| crystal | case | theory | remark | E$_{sol}$ (vs. free gas, < 0 if bound) [eV] |
|---|---|---|---|---|
| amorphous Al2SiO5 | one Ne atom, at one cell's lowest site, centred 2.95 Å from the nearest atom of the undisturbed glass, closest contact Ne to O 2.98 Å | PBE0-D3(BJ) on r2SCAN+rVV10 geometries | not checked against measurements; a learned potential made the glass; bonds of the glass change | -0.08 |